Calculated properties

tetragonal manganese indium gallium arsenide Mn₃InGaAs₄ [P4̄2m, No. 111] by r2SCAN+rVV10 => magnetization M 0.54 μB per atom